Task: estimate the DFT (PBEsol) result for the orthorhombic intermetallic MgY2 (001) surface (space group Cmcm) (thickness t = 10.8 Å).
Answer: N(E) within ~0.2 eV of EF 1.429 states/eV per atom

Task: estimate the r2SCAN meta-GGA result for the rhombohedral intermetallic Ag5Al2 (10-11) surface (space group R-3m) (thickness t = 12.5 Å).
Answer: N(E) within ~0.2 eV of EF 0.298 states/eV per atom

Q: What does r2SCAN meta-GGA give for a (11-20)-oriented slab of CuIrS2 (copper iridium sulfide) (thickness: approx. 14 Å, indexing: ordered cell, substitution: Ru for outermost Ir)?
A: The N(E) within ~0.2 eV of EF is 0.316 states/eV per atom.

Q: What does DFT (PBEsol) give for the (111) surface of AuCu3-type YSn3 (space group Pm-3m) (10.7 Å film) (remark: doubtful)?
A: The N(E) within ~0.2 eV of EF is 0.636 states/eV per atom.

Q: What does vdW-DF3-opt1 give for the hexagonal intermetallic Ca2Au3Zn6 (10-10) surface (space group P-62m) (thickness t = 19.8 Å) (remark: doubtful)?
A: The N(E) within ~0.2 eV of EF is 0.394 states/eV per atom.

Q: What does DFT-LDA give for the (010) surface of orthorhombic Ba2Cu3O5 (barium copper oxide) (space group Immm) (thickness t = 7.9 Å)?
A: The N(E) within ~0.2 eV of EF is 0.458 states/eV per atom.

Task: estimate the HSE06 hybrid DFT result for the (100) surface of Sr2CuO2ClBr (space group I4mm) (9.8 Å film).
Answer: N(E) within ~0.2 eV of EF 0.175 states/eV per atom

Task: estimate the AM05 result for orthorhombic intermetallic Co5Cu2 (space group Immm).
Answer: N(E) within ~0.2 eV of EF 1.111 states/eV per atom, DOS spin polarization near EF -70.60 % and maximum local spin moment 1.591 μB

Task: estimate the r2SCAN-L result for tetragonal Cu4Si (copper silicide) (space group I4/m).
Answer: N(E) within ~0.2 eV of EF 0.264 states/eV per atom

Q: What does HSE06 hybrid DFT give for the (11-20) surface of TiVN (space group P3m1) (4.3 Å film)?
A: The N(E) within ~0.2 eV of EF is 0.480 states/eV per atom.

Q: What does r2SCAN+SOC give for the (100) surface of V5Ga3 (space group I-4m2) (9.1 Å film)?
A: The N(E) within ~0.2 eV of EF is 0.793 states/eV per atom.

Q: What does DFT (PBEsol) give for tetragonal intermetallic Ti4IrCu (space group P4/mmm)?
A: The N(E) within ~0.2 eV of EF is 0.543 states/eV per atom, the Hill-averaged shear modulus GH is 77.06 GPa, the isotropic Young's modulus in the Voigt–Reuss–Hill (VRH) scheme is 199.3 GPa, the single-crystal elastic constant C11 is 275.6 GPa, the single-crystal elastic constant C12 is 102.5 GPa and the single-crystal elastic constant C13 is 127.4 GPa.

Task: estimate the r2SCAN meta-GGA result for the tetragonal intermetallic CrCo3 (100) surface (space group I4/mmm) (thickness t = 5.2 Å).
Answer: N(E) within ~0.2 eV of EF 0.925 states/eV per atom, DOS spin polarization near EF -8.31 % and maximum local spin moment 3.638 μB

Q: What does HSE06 hybrid DFT give for the tetragonal intermetallic Fe4IrAl5 (110) surface (space group P4/mmm) (thickness t = 6.1 Å)?
A: The N(E) within ~0.2 eV of EF is 0.259 states/eV per atom, the DOS spin polarization near EF is 6.50 % and the maximum local spin moment is 2.906 μB.

Q: What does r2SCAN meta-GGA give for the hexagonal intermetallic MnFe2Co (11-20) surface (space group P-6m2) (thickness t = 4.9 Å)?
A: The N(E) within ~0.2 eV of EF is 0.779 states/eV per atom, the DOS spin polarization near EF is -52.86 % and the maximum local spin moment is 4.228 μB.

Q: What does HSE06 hybrid DFT give for SrRu2GeAs (space group I4mm)?
A: The N(E) within ~0.2 eV of EF is 0.392 states/eV per atom.

Q: What does HSE06 hybrid DFT give for the cubic intermetallic Mg3Ga (111) surface (space group Pm-3m) (thickness t = 5.0 Å) (remark: doubtful)?
A: The N(E) within ~0.2 eV of EF is 0.347 states/eV per atom.

Q: What does DFT (PBEsol) give for cubic intermetallic ZrAu2Al (space group Fm-3m) (remark: doubtful)?
A: The N(E) within ~0.2 eV of EF is 0.346 states/eV per atom.

Task: estimate the HSE06 hybrid DFT result for the tetragonal intermetallic Mg2Zr2Zn (001) surface (space group I4/mmm) (thickness t = 10.3 Å).
Answer: N(E) within ~0.2 eV of EF 0.555 states/eV per atom

Task: estimate the DFT (PBEsol) result for the rhombohedral intermetallic Co4NiAl3 (11-20) surface (space group R3m) (thickness t = 3.9 Å).
Answer: N(E) within ~0.2 eV of EF 1.231 states/eV per atom, DOS spin polarization near EF -60.04 % and maximum local spin moment 1.922 μB

Task: estimate the HSE06 hybrid DFT result for a (100)-oriented slab of intermetallic Ta4Rh5 (~8 Å slab cut parallel to {110} of the cubic parent structure, with Cu occupying the outermost Rh sites).
Answer: N(E) within ~0.2 eV of EF 0.470 states/eV per atom

Task: estimate the r2SCAN meta-GGA result for the tetragonal intermetallic Zr4PtCu (100) surface (space group I422) (thickness t = 13.3 Å).
Answer: N(E) within ~0.2 eV of EF 1.071 states/eV per atom

Q: What does HSE06 hybrid DFT give for the tetragonal Mn2Zr2CGe2 (100) surface (space group I4/mmm) (thickness t = 7.6 Å)?
A: The N(E) within ~0.2 eV of EF is 0.400 states/eV per atom, the DOS spin polarization near EF is -24.11 % and the maximum local spin moment is 3.989 μB.

Q: What does r2SCAN+rVV10 give for the (10-11) surface of hexagonal TaCo6Si6 (tantalum cobalt silicide) (space group P6/mmm) (thickness t = 10.9 Å)?
A: The N(E) within ~0.2 eV of EF is 0.546 states/eV per atom.

Task: estimate the HSE06 hybrid DFT result for W2RuPt (space group I4/mmm).
Answer: N(E) within ~0.2 eV of EF 0.342 states/eV per atom and ⟨vF⟩ 8.591 10⁵ m/s

Task: estimate the DFT (PBEsol) result for the (10-10) surface of Sc3Pt2 (space group P-3m1) (11.8 Å film).
Answer: N(E) within ~0.2 eV of EF 0.823 states/eV per atom

Q: What does r2SCAN meta-GGA give for the (11-20) surface of hexagonal Sc3O (scandium oxide) (space group P6_322) (thickness t = 11.1 Å)?
A: The N(E) within ~0.2 eV of EF is 1.128 states/eV per atom.

Q: What does r2SCAN+SOC give for the tetragonal intermetallic RhCu3 (100) surface (space group I4/mmm) (thickness t = 7.3 Å)?
A: The N(E) within ~0.2 eV of EF is 0.724 states/eV per atom.

Q: What does HSE06 hybrid DFT give for the tetragonal intermetallic PtNi3 (100) surface (space group I4/mmm) (thickness t = 5.4 Å) (remark: doubtful: the cells may be in different spin or electronic states, so their differences needn't come from the stated change)?
A: The N(E) within ~0.2 eV of EF is 0.265 states/eV per atom, the DOS spin polarization near EF is -10.77 % and the maximum local spin moment is 1.326 μB.

Q: What does r2SCAN meta-GGA give for a (110)-oriented slab of CV2 (about 7 Å thick, with molybdenum in place of the outermost vanadium)?
A: The N(E) within ~0.2 eV of EF is 0.928 states/eV per atom.

Q: What does r2SCAN meta-GGA give for the (110) surface of La2CoPtGe4 (space group Amm2) (4.6 Å film)?
A: The N(E) within ~0.2 eV of EF is 0.674 states/eV per atom.

Task: estimate the HSE06 hybrid DFT result for a (100) film of Zn2InAl2 (about 10 Å thick (on the ordered crystal's own axes)) (remark: doubtful).
Answer: N(E) within ~0.2 eV of EF 0.326 states/eV per atom